DFT results

Task: estimate the r²SCAN+U result for Ni3SiO5 (space group P21/m).
Answer: net magnetic moment μ 0.00 μB per atom

Task: estimate the r2SCAN meta-GGA result for BaCa2LaMnFeNb2O12 (space group Cc).
Answer: net magnetic moment μ 0.00 μB per atom

Task: estimate the r2SCAN meta-GGA result for ordered Sr0.5Ca0.5AuAs (space group P63/mmc).
Answer: net magnetic moment μ 0.00 μB per atom

Q: What does r2SCAN meta-GGA give for Eu3Hf3Sb4 (space group R-3m) (remark: the magnetic order is undecided)?
A: The net magnetic moment μ is 0.84 μB per atom.

Task: estimate the HSE06 hybrid DFT result for MnVSiO5 (space group Cc).
Answer: net magnetic moment μ 0.00 μB per atom

Task: estimate the r2SCAN meta-GGA result for Pd2HfO6 (space group C2/m).
Answer: net magnetic moment μ 0.00 μB per atom

Task: estimate the r2SCAN meta-GGA result for Y11Ni4In9 (space group Cmmm).
Answer: net magnetic moment μ 0.00 μB per atom

Task: estimate the r²SCAN+rVV10 result for FrNdCdPo3 (space group Cmcm) (remark: 4f moments left out).
Answer: net magnetic moment μ 0.00 μB per atom

Task: estimate the r²SCAN0 result for Cs2BeCl4 (space group Pnma).
Answer: net magnetic moment μ 0.00 μB per atom

Q: What does r2SCAN meta-GGA give for MnFe3N4 (space group P-43m)?
A: The net magnetic moment μ is 0.10 μB per atom.

Task: estimate the r²SCAN+rVV10 result for Tl2PoTe3 (space group P-3m1).
Answer: net magnetic moment μ 0.00 μB per atom

Q: What does r2SCAN meta-GGA give for GeN (space group P63/mmc)?
A: The net magnetic moment μ is 0.00 μB per atom.